Crystal, Symmetry, Theory, Enthalpy of mixing ΔH_mix from the I-42d end members SiO2 and TiO2 [meV per atom]
TiSi3O8, P-4, DFT (LDA), 15.54